Relaxed structures from a DFT study of a Ge vacancy near the interface of SiO2 on Ge(001)

They can include metastable forms and reference structures, such as a clean host or a free molecule. Learned potentials proposed many of the starting structures, and made any amorphous part.

A periodic cell (Ge95H4O71Si30, charge -2), relaxed in r2SCAN:
200
Lattice="11.3532 0 0 0 11.3532 0 -0.0758 -0.4005 28.642" pbc="T T T"
O 0.037 5.639 0.36
O 5.68 11.16 0.39
Ge 9.851 10.062 0.657
Ge 6.95 6.851 0.821
Ge 10.296 4.341 0.874
Ge 6.716 1.094 1.032
Ge 3.69 3.654 1.089
Ge 4.552 10.004 1.109
Ge 2.046 1.816 1.158
Ge 1.171 6.743 1.161
Ge 8.471 5.444 2.162
Ge 11.206 8.528 2.179
Ge 0.083 2.71 2.315
Ge 8.472 11.251 2.275
Ge 5.509 2.689 2.395
Ge 5.697 8.3 2.374
Ge 2.899 11.257 2.42
Ge 2.75 5.433 2.46
Ge 9.863 6.976 3.619
Ge 9.941 1.283 3.681
Ge 7.081 4.076 3.682
Ge 1.373 9.79 3.679
Ge 4.234 6.895 3.757
Ge 7.149 9.749 3.755
Ge 4.279 1.229 3.922
Ge 1.365 4.075 3.913
Ge 8.509 2.674 5.122
Ge 5.689 5.491 5.149
Ge 2.788 8.346 5.122
Ge -0.011 11.201 5.133
Ge 11.271 5.573 5.156
Ge 8.53 8.325 5.174
Ge 5.721 11.139 5.226
Ge 2.83 2.653 5.282
Ge 1.388 1.224 6.623
Ge 7.133 1.244 6.599
Ge 4.291 4.091 6.626
Ge 9.893 4.113 6.572
Ge 1.392 6.937 6.59
Ge 7.087 6.913 6.583
Ge 4.224 9.732 6.578
Ge 9.957 9.754 6.581
Ge -0.011 2.694 7.986
Ge 5.71 2.656 8.037
Ge 2.831 5.504 8.006
Ge 8.495 5.501 8.024
Ge 0.001 8.346 8.04
Ge 5.646 8.312 7.986
Ge 2.818 11.153 8.018
Ge 8.534 11.165 8.003
Ge 4.254 1.223 9.418
Ge 9.949 1.256 9.396
Ge 1.428 4.07 9.444
Ge 4.252 6.91 9.438
Ge 7.079 9.733 9.391
Ge 7.125 4.08 9.482
Ge 9.935 6.895 9.457
Ge 1.42 9.748 9.478
Ge -0.018 -0.142 10.841
Ge 8.472 8.317 10.834
Ge 5.669 11.141 10.816
Ge 2.857 2.635 10.859
Ge 8.596 2.652 10.867
Ge 0.03 5.489 10.886
Ge 5.657 5.485 10.863
Ge 2.848 8.315 10.874
Ge 7.132 1.198 12.189
Ge 9.874 9.785 12.215
Ge 1.409 1.23 12.297
Ge 4.259 4.063 12.288
Ge 1.481 6.875 12.324
Ge 7.066 6.914 12.298
Ge 4.287 9.722 12.285
Ge 10.032 4.03 12.359
Ge 5.789 2.636 13.588
Ge 8.482 5.42 13.644
Ge -0.018 8.391 13.554
Ge 2.803 11.101 13.662
Ge 8.432 11.139 13.694
Ge 2.798 5.333 13.786
Ge 5.602 8.273 13.771
Ge 0.106 2.61 13.871
Ge 4.151 1.376 14.902
Ge 9.991 6.857 14.893
Ge 9.878 1.177 15.1
Ge 7.027 4.086 15.134
Ge 1.427 9.659 15.117
Ge 4.279 6.739 15.183
Ge 6.977 9.765 15.175
O 3.232 2.847 15.274
Ge 1.65 3.701 15.617
Ge 0.495 5.982 16.276
Ge 2.334 7.725 16.316
Ge 8.74 8.417 16.326
Ge 8.843 2.981 16.363
Ge 11.069 10.854 16.438
Ge 5.45 -0.032 16.513
H 9.982 3.996 16.523
Ge 5.346 5.017 16.726
O 10.059 9.463 16.827
O 1.696 2.901 17.345
O 6.551 1.043 17.397
O 6.668 5.789 17.773
O 10.851 6.172 17.791
H 2.551 8.126 17.781
O 4.521 10.503 17.829
O 8.245 7.898 17.943
O 11.291 -0.01 18.148
O 8.54 2.539 18.083
O 5.6 8.122 18.133
Si 6.904 7.198 18.483
Si 7.125 1.961 18.59
Si 2.074 3.473 18.791
O 1.445 4.948 18.928
Si 5.075 9.435 18.909
O 6.147 3.182 18.957
O 3.651 3.68 19.135
Si 0.107 5.785 19.222
O 8.852 10.65 19.199
Si 10.448 10.851 19.429
O 6.317 10.031 19.741
Si 5.035 3.765 19.937
O 7.22 1.131 19.976
O 0.651 7.084 20.003
O 3.939 8.992 19.967
O 10.945 9.447 20.04
O 1.533 2.573 20.055
O 10.361 4.972 20.089
O 7.071 7.157 20.128
Si 7.575 10.923 20.148
O 5.416 5.266 20.397
O 10.666 0.597 20.59
Si 0.382 8.38 20.895
Si 6.694 5.941 21.123
O 9.34 2.77 21.217
O 7.957 4.942 21.218
Si 9.459 4.378 21.278
O 4.985 2.996 21.366
O 3.269 6.857 21.442
Si 3.314 8.482 21.352
O 1.787 9.011 21.421
Si 1.542 2.985 21.622
O 1.62 4.626 21.678
O 7.887 10.639 21.711
Si 10.306 1.597 21.776
O 10.944 7.853 22.216
O 0.277 2.313 22.343
Si 2.578 5.736 22.389
O 2.779 2.451 22.516
O 4.168 9.078 22.599
Si 4.148 3.283 22.722
O 10.211 4.739 22.681
O 6.307 6.354 22.664
O 9.631 0.768 23.001
O 3.772 4.839 23.038
Si 8.166 0.096 23.079
O 7.121 1.314 23.295
O 1.657 6.56 23.442
O 4.803 0.162 23.48
Si 0.292 7.434 23.616
Si 4.336 10.029 23.892
O 5.005 2.74 23.964
Si 5.736 1.314 24.116
O 8.228 5.372 24.135
Si 9.82 5.196 24.171
Si 6.958 6.346 24.155
O 7.977 10.409 24.305
O 0.623 8.822 24.355
O 10.599 6.575 24.494
O 7.479 7.838 24.471
O 2.906 10.195 24.612
O 5.498 9.462 24.882
Si 7.101 9.285 25.07
O 10.148 4.144 25.363
O 6.069 5.802 25.422
Si 1.669 9.493 25.36
O 6.021 1.073 25.7
O 8.252 2.448 26.039
O 2.295 8.325 26.288
O 0.847 10.568 26.254
Si 9.159 3.69 26.567
H 9.644 7.901 26.622
O 7.547 9.317 26.637
Si 6.811 2.073 26.702
O 5.959 3.468 26.783
Si 6.494 5.005 26.794
O 8.126 4.917 26.924
Si 8.651 8.511 27.532
O 9.926 3.24 27.908
Si 2.494 8.32 27.886
Si 0.856 10.832 27.856
O 1.719 0.816 28.123
O 7.113 1.452 28.145
O 5.914 5.724 28.132
H 3.949 3.582 28.284
O 3.997 8.742 28.269
O 2.09 6.872 28.431
O 7.991 7.426 28.506
O 1.512 9.476 28.516
O 10.781 -0.363 28.589

A periodic cell (Ge95H4O71Si30, charge -2), relaxed in r2SCAN:
200
Lattice="11.3532 0 0 0 11.3532 0 -0.0758 -0.4005 28.642" pbc="T T T"
O 0.031 5.626 0.373
O 5.679 11.143 0.396
Ge 9.861 10.045 0.67
Ge 6.946 6.845 0.821
Ge 10.295 4.325 0.892
Ge 6.712 1.081 1.033
Ge 3.688 3.635 1.092
Ge 4.551 9.988 1.117
Ge 2.043 1.797 1.156
Ge 1.171 6.724 1.176
Ge 8.467 5.437 2.165
Ge 11.207 8.511 2.191
Ge 0.081 2.687 2.32
Ge 8.47 11.238 2.277
Ge 5.503 2.67 2.404
Ge 5.692 8.283 2.383
Ge 2.894 11.241 2.423
Ge 2.748 5.409 2.471
Ge 9.855 6.962 3.627
Ge 9.935 1.267 3.688
Ge 7.072 4.066 3.682
Ge 1.369 9.775 3.687
Ge 4.229 6.877 3.765
Ge 7.144 9.734 3.757
Ge 4.269 1.211 3.929
Ge 1.36 4.046 3.92
Ge 8.499 2.661 5.123
Ge 2.78 8.328 5.127
Ge 11.333 11.182 5.141
Ge 5.682 5.474 5.159
Ge 11.262 5.549 5.151
Ge 8.518 8.309 5.181
Ge 5.711 11.119 5.228
Ge 2.817 2.624 5.297
Ge 1.373 1.196 6.644
Ge 7.123 1.227 6.596
Ge 4.28 4.069 6.628
Ge 9.88 4.1 6.573
Ge 1.38 6.91 6.582
Ge 7.076 6.898 6.596
Ge 4.215 9.714 6.583
Ge 9.947 9.736 6.587
Ge 5.702 2.638 8.037
Ge 11.314 2.674 7.992
Ge 2.818 5.484 8.003
Ge 8.488 5.484 8.034
Ge -0.013 8.31 8.031
Ge 5.628 8.295 7.998
Ge 2.804 11.116 8.038
Ge 8.52 11.151 8.004
Ge 4.241 1.211 9.417
Ge 9.911 1.252 9.408
Ge 1.408 4.053 9.436
Ge 4.227 6.888 9.447
Ge 7.061 9.722 9.392
Ge 7.113 4.063 9.486
Ge 9.923 6.881 9.473
Ge 1.401 9.685 9.482
Ge 2.829 2.619 10.849
Ge 8.448 8.302 10.84
Ge 5.652 11.129 10.819
Ge 11.313 11.175 10.794
Ge 8.558 2.644 10.906
Ge 0.011 5.451 10.9
Ge 5.648 5.475 10.861
Ge 2.816 8.252 10.922
Ge 1.415 1.142 12.236
Ge 7.067 1.204 12.226
Ge 9.86 9.785 12.189
Ge 4.279 4.015 12.275
Ge 7.061 6.879 12.313
Ge 4.269 9.698 12.271
Ge 10.043 3.995 12.391
Ge 1.439 6.794 12.403
Ge 11.3 8.408 13.554
Ge 5.663 2.562 13.687
Ge 8.467 5.386 13.673
Ge 2.871 11.141 13.659
Ge 8.421 11.157 13.674
Ge 0.152 2.503 13.821
Ge 5.594 8.285 13.762
Ge 2.946 5.322 13.854
Ge 9.791 7.031 14.877
Ge 9.851 1.218 15.09
Ge 3.859 1.547 15.072
Ge 6.956 4.079 15.13
Ge 1.414 9.729 15.058
Ge 6.867 9.893 15.139
Ge 4.303 6.802 15.281
Ge 1.845 3.563 15.452
O 0.546 4.701 15.971
Ge 8.796 3.021 16.345
Ge 0.256 6.397 16.34
Ge 2.313 7.843 16.324
Ge 8.594 8.592 16.301
Ge 11.049 10.891 16.401
Ge 5.303 0.071 16.468
H 9.901 4.05 16.53
Ge 5.368 5.061 16.793
O 10.047 9.481 16.751
O 2.179 2.962 17.21
O 6.459 1.07 17.375
O 6.73 5.823 17.791
H 2.502 8.266 17.785
O 4.495 10.483 17.786
O 10.763 6.377 17.922
O 8.18 8.028 17.916
O 8.517 2.493 18.044
O 11.294 -0.028 18.123
O 5.544 8.086 18.197
Si 6.912 7.242 18.506
Si 7.09 1.962 18.557
Si 2.2 3.56 18.702
O 1.394 4.95 18.747
O 6.151 3.215 18.935
Si 5.052 9.454 18.9
Si 0.129 5.808 19.235
O 8.858 10.631 19.187
O 3.687 3.888 19.262
Si 10.458 10.813 19.402
O 6.313 10.046 19.709
O 7.209 1.132 19.939
O 1.592 2.599 19.896
Si 5.118 3.847 19.97
O 3.915 9.068 19.98
O 10.977 9.399 19.986
O 10.432 4.946 20.112
O 0.748 7.035 20.083
O 7.169 7.21 20.14
Si 7.575 10.929 20.123
O 5.525 5.335 20.421
O 10.677 0.555 20.566
Si 0.405 8.368 20.902
O 9.362 2.765 21.193
Si 6.794 6.006 21.151
Si 9.518 4.369 21.297
O 8.041 4.99 21.251
O 5.113 3.048 21.38
O 3.31 6.873 21.414
Si 3.324 8.501 21.357
Si 1.6 2.982 21.477
O 1.791 9.017 21.454
O 1.668 4.623 21.564
Si 10.339 1.589 21.728
O 7.892 10.67 21.69
O 0.343 2.305 22.213
O 10.932 7.869 22.216
Si 2.596 5.731 22.319
O 2.843 2.44 22.359
O 4.185 9.067 22.612
Si 4.183 3.284 22.682
O 10.266 4.69 22.713
O 6.386 6.415 22.686
O 9.66 0.79 22.973
O 3.775 4.831 22.998
Si 8.189 0.123 23.059
O 7.139 1.334 23.294
O 1.654 6.529 23.372
O 4.833 0.146 23.473
Si 0.311 7.423 23.595
Si 4.373 10.016 23.902
O 4.977 2.72 23.957
Si 5.747 1.313 24.108
Si 9.864 5.178 24.192
O 8.273 5.37 24.152
Si 7.023 6.37 24.183
O 0.678 8.8 24.337
O 8.015 10.428 24.281
O 10.64 6.563 24.497
O 7.564 7.849 24.522
O 2.955 10.177 24.648
O 5.551 9.452 24.874
Si 7.157 9.309 25.072
O 10.177 4.136 25.396
O 6.112 5.821 25.433
Si 1.704 9.467 25.365
O 6.034 1.071 25.69
O 8.267 2.439 26.051
O 2.309 8.291 26.297
O 0.865 10.536 26.254
Si 9.175 3.677 26.588
H 9.652 7.89 26.642
O 7.601 9.378 26.639
Si 6.818 2.07 26.698
O 5.969 3.469 26.759
Si 6.511 5.002 26.799
O 8.142 4.903 26.947
Si 8.659 8.519 27.54
O 9.93 3.215 27.931
Si 2.501 8.293 27.895
Si 0.865 10.804 27.855
O 1.725 0.791 28.122
O 7.094 1.454 28.148
O 5.915 5.696 28.143
H 3.958 3.567 28.29
O 4.003 8.719 28.279
O 2.095 6.847 28.447
O 7.942 7.441 28.479
O 1.518 9.45 28.52
O 10.79 -0.386 28.586

A periodic cell (Ge95H4O71Si30, charge -1, net moment 1 μB), relaxed in r2SCAN:
200
Lattice="11.3532 0 0 0 11.3532 0 -0.0758 -0.4005 28.642" pbc="T T T"
O 0.022 5.616 0.387
O 5.672 11.126 0.408
Ge 9.866 10.039 0.659
Ge 6.928 6.844 0.834
Ge 10.286 4.317 0.905
Ge 6.706 1.072 1.024
Ge 3.689 3.629 1.096
Ge 4.545 9.972 1.13
Ge 2.042 1.793 1.159
Ge 1.17 6.721 1.166
Ge 8.461 5.436 2.171
Ge 11.208 8.505 2.188
Ge 0.079 2.677 2.326
Ge 8.469 11.228 2.267
Ge 5.503 2.661 2.404
Ge 5.683 8.272 2.405
Ge 2.889 11.234 2.426
Ge 2.747 5.406 2.467
Ge 9.856 6.958 3.627
Ge 9.931 1.254 3.688
Ge 7.069 4.058 3.686
Ge 1.367 9.766 3.69
Ge 4.221 6.864 3.779
Ge 7.147 9.729 3.758
Ge 4.27 1.202 3.93
Ge 1.36 4.043 3.918
Ge 8.498 2.651 5.124
Ge 2.775 8.319 5.135
Ge 11.331 11.172 5.145
Ge 5.679 5.461 5.171
Ge 11.261 5.542 5.15
Ge 8.52 8.303 5.183
Ge 5.712 11.111 5.229
Ge 2.817 2.618 5.293
Ge 1.375 1.188 6.642
Ge 7.123 1.216 6.599
Ge 4.277 4.052 6.637
Ge 9.882 4.09 6.572
Ge 1.377 6.899 6.588
Ge 7.079 6.891 6.599
Ge 4.218 9.705 6.584
Ge 9.948 9.725 6.594
Ge 5.702 2.62 8.045
Ge 11.316 2.665 7.991
Ge 2.817 5.473 8.008
Ge 8.489 5.474 8.033
Ge -0.012 8.299 8.04
Ge 5.63 8.286 8.001
Ge 2.807 11.105 8.037
Ge 8.522 11.141 8.009
Ge 4.244 1.188 9.428
Ge 9.917 1.241 9.407
Ge 1.409 4.04 9.44
Ge 4.228 6.878 9.446
Ge 7.066 9.71 9.398
Ge 7.114 4.054 9.483
Ge 9.922 6.868 9.478
Ge 1.406 9.677 9.484
Ge 5.659 11.106 10.836
Ge 11.318 11.165 10.793
Ge 2.831 2.602 10.854
Ge 8.558 2.634 10.899
Ge 0.011 5.438 10.905
Ge 5.649 5.464 10.858
Ge 2.82 8.237 10.923
Ge 8.456 8.295 10.85
Ge 1.424 1.121 12.241
Ge 7.079 1.193 12.226
Ge 9.875 9.777 12.193
Ge 4.287 4.004 12.272
Ge 7.062 6.861 12.311
Ge 4.272 9.669 12.29
Ge 10.043 3.973 12.386
Ge 1.436 6.789 12.401
Ge 11.312 8.402 13.565
Ge 5.641 2.524 13.681
Ge 8.493 5.397 13.667
Ge 2.883 11.127 13.671
Ge 8.432 11.149 13.673
Ge 0.145 2.477 13.814
Ge 2.917 5.282 13.842
Ge 5.635 8.279 13.788
Ge 9.781 7.049 14.889
Ge 9.87 1.185 15.104
Ge 3.852 1.538 15.093
Ge 7.05 3.97 15.084
Ge 1.43 9.719 15.071
Ge 6.882 9.907 15.155
Ge 4.205 6.829 15.252
Ge 1.799 3.565 15.441
O 0.505 4.723 15.921
Ge 8.606 8.618 16.316
Ge 8.856 2.978 16.393
Ge 0.209 6.398 16.371
Ge 2.266 7.84 16.391
Ge 11.081 10.88 16.416
Ge 5.315 0.076 16.465
H 9.925 4.041 16.571
Ge 5.563 5.211 16.59
O 10.086 9.461 16.758
O 2.149 2.982 17.182
O 6.487 1.086 17.339
O 6.777 5.864 17.752
H 2.527 8.259 17.838
O 4.523 10.483 17.782
O 10.697 6.353 17.937
O 8.185 8.073 17.936
O -0.03 -0.03 18.128
O 8.52 2.493 18.082
O 5.541 8.073 18.225
Si 6.933 7.275 18.531
Si 7.071 1.974 18.55
Si 2.208 3.6 18.67
O 1.331 4.942 18.723
O 6.127 3.244 18.859
Si 5.065 9.462 18.91
O 3.715 4.044 19.082
O 8.863 10.707 19.163
Si 0.086 5.803 19.251
Si 10.466 10.827 19.404
O 6.348 10.027 19.702
O 7.139 1.143 19.932
O 1.721 2.616 19.895
Si 5.095 3.903 19.887
O 3.915 9.109 19.98
O 10.934 9.393 19.982
O 10.412 4.936 20.14
O 0.723 7.042 20.065
O 7.216 7.196 20.148
Si 7.579 10.956 20.116
O 5.544 5.364 20.383
O 10.719 0.56 20.564
Si 0.387 8.374 20.895
O 9.353 2.741 21.203
Si 6.804 5.999 21.161
O 5.006 3.068 21.267
Si 9.505 4.345 21.326
O 8.024 4.956 21.268
O 3.313 6.907 21.393
Si 3.314 8.534 21.352
O 1.775 9.036 21.422
Si 1.636 3.003 21.476
O 1.7 4.645 21.532
Si 10.361 1.587 21.728
O 7.929 10.692 21.671
O 0.356 2.338 22.173
O 10.933 7.871 22.216
Si 2.614 5.758 22.303
O 2.836 2.469 22.42
Si 4.192 3.316 22.647
O 4.166 9.103 22.608
O 10.257 4.67 22.735
O 6.383 6.409 22.686
O 9.704 0.777 22.977
O 3.805 4.866 22.968
Si 8.226 0.122 23.056
O 7.178 1.334 23.277
O 4.838 0.184 23.445
O 1.665 6.54 23.358
Si 0.322 7.432 23.594
O 5.061 2.769 23.876
Si 4.372 10.059 23.894
Si 5.776 1.339 24.071
Si 9.866 5.185 24.21
O 8.277 5.388 24.163
Si 7.018 6.375 24.189
O 0.7 8.81 24.327
O 8.038 10.424 24.269
O 10.655 6.567 24.495
O 7.546 7.86 24.511
O 2.958 10.219 24.649
O 5.556 9.494 24.857
Si 7.158 9.323 25.063
O 10.175 4.154 25.422
O 6.107 5.828 25.438
Si 1.716 9.486 25.361
O 6.029 1.099 25.658
O 8.258 2.455 26.053
O 2.333 8.312 26.288
O 0.862 10.539 26.254
Si 9.164 3.688 26.604
H 9.607 7.838 26.65
O 7.599 9.384 26.63
Si 6.805 2.08 26.689
O 5.957 3.478 26.763
Si 6.501 5.009 26.807
O 8.131 4.915 26.964
Si 8.64 8.514 27.541
O 9.909 3.211 27.948
Si 2.501 8.288 27.889
Si 0.869 10.805 27.855
O 1.729 0.79 28.125
O 7.068 1.439 28.131
O 5.902 5.703 28.15
H 3.96 3.559 28.295
O 4.003 8.686 28.304
O 2.065 6.841 28.418
O 7.9 7.489 28.522
O 1.525 9.451 28.517
O 10.797 -0.387 28.595

A periodic cell (Ge95H4O71Si30), relaxed in r2SCAN:
200
Lattice="11.3532 0 0 0 11.3532 0 -0.0758 -0.4005 28.642" pbc="T T T"
O 0.013 5.61 0.397
O 5.668 11.109 0.417
Ge 9.871 10.034 0.648
Ge 6.913 6.841 0.844
Ge 10.279 4.31 0.913
Ge 6.701 1.063 1.016
Ge 3.69 3.623 1.098
Ge 4.539 9.958 1.139
Ge 2.042 1.788 1.161
Ge 1.168 6.717 1.157
Ge 8.455 5.432 2.175
Ge 11.207 8.5 2.185
Ge 0.076 2.669 2.328
Ge 8.468 11.218 2.257
Ge 5.503 2.651 2.404
Ge 5.674 8.261 2.421
Ge 2.886 11.227 2.428
Ge 2.744 5.402 2.462
Ge 9.855 6.953 3.626
Ge 9.928 1.242 3.685
Ge 7.066 4.049 3.689
Ge 1.364 9.757 3.691
Ge 4.214 6.851 3.789
Ge 7.148 9.723 3.756
Ge 4.27 1.193 3.93
Ge 1.359 4.038 3.915
Ge 8.497 2.64 5.123
Ge 11.259 5.535 5.148
Ge 2.771 8.31 5.14
Ge 11.328 11.162 5.147
Ge 5.677 5.448 5.178
Ge 8.52 8.297 5.182
Ge 5.713 11.102 5.228
Ge 2.815 2.61 5.29
Ge 1.377 1.179 6.64
Ge 7.123 1.204 6.6
Ge 4.273 4.036 6.644
Ge 9.882 4.08 6.569
Ge 1.373 6.887 6.59
Ge 7.08 6.882 6.598
Ge 4.22 9.695 6.583
Ge 9.947 9.714 6.598
Ge 5.701 2.602 8.05
Ge 11.316 2.656 7.989
Ge 2.815 5.463 8.011
Ge 8.49 5.464 8.03
Ge -0.011 8.288 8.045
Ge 5.632 8.277 8.001
Ge 2.808 11.095 8.035
Ge 8.523 11.131 8.011
Ge 4.244 1.166 9.438
Ge 9.921 1.231 9.407
Ge 1.405 4.027 9.445
Ge 4.228 6.87 9.443
Ge 7.069 9.698 9.401
Ge 7.115 4.043 9.476
Ge 9.922 6.855 9.48
Ge 1.41 9.668 9.484
Ge 5.649 5.453 10.848
Ge 5.665 11.084 10.849
Ge -0.029 11.155 10.794
Ge 2.83 2.587 10.857
Ge 8.557 2.624 10.891
Ge 0.01 5.429 10.909
Ge 2.821 8.223 10.924
Ge 8.467 8.291 10.854
Ge 1.432 1.101 12.248
Ge 7.089 1.182 12.224
Ge 9.886 9.771 12.199
Ge 4.291 3.998 12.264
Ge 7.063 6.845 12.299
Ge 4.268 9.646 12.308
Ge 10.045 3.949 12.384
Ge 1.432 6.784 12.401
Ge -0.031 8.398 13.576
Ge 5.623 2.496 13.667
Ge 8.516 5.41 13.656
Ge 2.893 11.117 13.689
Ge 8.44 11.143 13.674
Ge 0.14 2.451 13.813
Ge 2.894 5.247 13.831
Ge 5.673 8.265 13.804
Ge 9.771 7.067 14.901
Ge 9.882 1.161 15.12
Ge 3.853 1.536 15.113
Ge 7.118 3.878 15.052
Ge 1.437 9.717 15.087
Ge 4.111 6.85 15.236
Ge 6.889 9.919 15.167
Ge 1.758 3.569 15.434
O 0.474 4.748 15.88
Ge 8.615 8.647 16.331
Ge 8.912 2.952 16.437
Ge 5.804 5.432 16.368
Ge 0.171 6.402 16.4
Ge 11.103 10.875 16.436
Ge 5.327 0.082 16.468
Ge 2.223 7.851 16.457
H 9.944 4.049 16.608
O 10.117 9.446 16.767
O 2.12 2.997 17.161
O 6.52 1.092 17.313
O 6.806 5.904 17.73
O 4.543 10.49 17.784
H 2.547 8.265 17.889
O 10.647 6.327 17.952
O 8.193 8.103 17.95
O -0.01 -0.031 18.14
O 8.524 2.502 18.114
O 5.543 8.073 18.248
Si 7.06 1.985 18.546
Si 2.215 3.631 18.645
Si 6.95 7.317 18.565
O 1.302 4.947 18.703
O 6.107 3.264 18.793
Si 5.074 9.477 18.925
O 3.732 4.131 18.958
O 8.865 10.763 19.149
Si 0.061 5.797 19.267
Si 10.469 10.837 19.414
O 6.374 10.021 19.699
Si 5.08 3.944 19.82
O 7.094 1.156 19.927
O 1.796 2.64 19.883
O 3.916 9.14 19.984
O 10.9 9.39 19.984
O 0.702 7.049 20.051
Si 7.585 10.982 20.116
O 10.408 4.918 20.159
O 7.252 7.191 20.163
O 5.564 5.388 20.332
O 10.745 0.565 20.568
Si 0.371 8.378 20.894
O 9.347 2.723 21.217
O 4.943 3.099 21.185
Si 6.81 5.988 21.166
Si 9.5 4.326 21.347
O 8.015 4.931 21.268
O 3.313 6.93 21.377
Si 3.304 8.558 21.353
O 1.762 9.05 21.398
Si 1.66 3.021 21.467
O 1.718 4.664 21.508
Si 10.379 1.585 21.736
O 7.958 10.713 21.661
O 0.37 2.361 22.143
O 10.933 7.87 22.219
Si 2.624 5.777 22.291
O 2.84 2.489 22.435
Si 4.201 3.339 22.613
O 4.149 9.126 22.61
O 6.376 6.393 22.682
O 10.251 4.659 22.75
O 3.823 4.889 22.943
O 9.738 0.768 22.987
Si 8.254 0.123 23.061
O 7.206 1.334 23.27
O 1.672 6.548 23.348
O 4.842 0.207 23.423
Si 0.329 7.437 23.597
O 5.115 2.799 23.809
Si 4.37 10.089 23.891
Si 5.793 1.355 24.044
Si 9.866 5.191 24.223
O 8.278 5.4 24.166
Si 7.01 6.375 24.19
O 0.716 8.818 24.32
O 8.054 10.419 24.264
O 10.665 6.569 24.497
O 7.526 7.867 24.493
O 2.96 10.25 24.651
O 5.558 9.523 24.848
Si 7.156 9.329 25.055
O 10.169 4.165 25.439
O 6.102 5.831 25.438
Si 1.724 9.5 25.359
O 6.017 1.123 25.635
O 8.247 2.467 26.056
O 2.349 8.327 26.282
O 0.858 10.541 26.255
Si 9.153 3.695 26.614
O 7.598 9.377 26.623
Si 6.791 2.088 26.682
H 9.569 7.783 26.662
O 5.945 3.486 26.769
Si 6.492 5.016 26.811
O 8.122 4.925 26.975
Si 8.625 8.502 27.543
Si 2.499 8.285 27.885
Si 0.871 10.805 27.855
O 9.889 3.207 27.96
O 1.733 0.79 28.128
O 7.043 1.428 28.119
O 5.893 5.715 28.152
H 3.964 3.553 28.299
O 4.001 8.661 28.321
O 2.043 6.837 28.397
O 1.529 9.451 28.517
O 10.803 -0.386 28.603
O 7.872 7.53 28.568
